First-principles data

r2SCAN+rVV10 run on BiF3 [R-3] finished: magnetic moment per atom = 0.00 μB/atom
DFT-r2SCAN run on vacancy-ordered double perovskite Rb2PtBr6 [Fm-3m] finished: magnetic moment per atom = 0.00 μB/atom
DFT-r2SCAN run on Sc2AsS [R-3m] finished: magnetic moment per atom = 0.00 μB/atom
DFT-r2SCAN run on HfZr2N3 [R-3m] finished: magnetic moment per atom = 0.00 μB/atom
r2SCAN+rVV10 run on ClO2 [P-1] finished: magnetic moment per atom = 0.00 μB/atom
r2SCAN+rVV10 run on Zn(OH)I [Cc] finished: magnetic moment per atom = 0.00 μB/atom
DFT-r2SCAN run on SmPaP2 [R-3m] (remark: 4f moments left out) finished: magnetic moment per atom = 0.00 μB/atom
DFT-r2SCAN run on Li3ZnGa2 [I41/amd] finished: magnetic moment per atom = 0.00 μB/atom
r2SCAN+rVV10 run on PdAs2 [C2/c] finished: magnetic moment per atom = 0.00 μB/atom
r2SCAN+rVV10 run on LuIrSi [Pnma] finished: magnetic moment per atom = 0.00 μB/atom
DFT-r2SCAN run on TaMoB4 [P6/mmm] finished: magnetic moment per atom = 0.00 μB/atom
DFT-HSE06 run on CsNaSiF6 [F-43m] finished: magnetic moment per atom = 0.00 μB/atom
DFT-PBEsol run on LaPtAu [Pnma] finished: magnetic moment per atom = 0.00 μB/atom
DFT-PBE run on LaRhH3 [Pm-3m] finished: magnetic moment per atom = 0.00 μB/atom
r2SCAN+rVV10 run on Na2ZnSiSe4 [Pc] finished: magnetic moment per atom = 0.00 μB/atom
DFT-r2SCAN run on LuZnGe [P63/mmc] finished: magnetic moment per atom = 0.00 μB/atom
DFT-r2SCAN run on Li7NbO4F4 [Fmm2] finished: magnetic moment per atom = 0.00 μB/atom
DFT-r2SCAN run on Zr2Ru2SbTe [P-4m2] finished: magnetic moment per atom = 0.00 μB/atom
r2SCAN+rVV10 run on NaTlBa2Te4 [I-42m] finished: magnetic moment per atom = 0.00 μB/atom
DFT-PBE run on Re3Ga [P63/mmc] finished: magnetic moment per atom = 0.00 μB/atom
DFT-HSE06 run on Rb2HfF6 [P-3m1] finished: magnetic moment per atom = 0.00 μB/atom
r2SCAN+rVV10 run on Cs2K2CdP2 [R-3m] finished: magnetic moment per atom = 0.00 μB/atom
DFT-r2SCAN run on K2B6H6 [Fm-3m] finished: magnetic moment per atom = 0.00 μB/atom
DFT-r2SCAN run on AcHO [R-3m] finished: magnetic moment per atom = 0.00 μB/atom
DFT-r2SCAN run on LiTcN2 [I-42d] finished: magnetic moment per atom = 0.00 μB/atom
DFT-r2SCAN run on RuPdAl2 [Fm-3m] finished: magnetic moment per atom = 0.00 μB/atom
DFT-r2SCAN run on HoTiTaO6 [Pna21] (remark: 4f moments left out) finished: magnetic moment per atom = 0.00 μB/atom
r2SCAN+rVV10 run on BaCaCl8 [P-1] finished: magnetic moment per atom = 0.00 μB/atom
r2SCAN+rVV10 run on SrMgCdP2 [P3m1] finished: magnetic moment per atom = 0.00 μB/atom
DFT-PBEsol run on CaIn2Sn [P4/mmm] finished: magnetic moment per atom = 0.00 μB/atom
DFT-r2SCAN run on Ca2MgWO6 [R-3] finished: magnetic moment per atom = 0.00 μB/atom
DFT-r2SCAN run on ScReB4 [Cmmm] finished: magnetic moment per atom = 0.00 μB/atom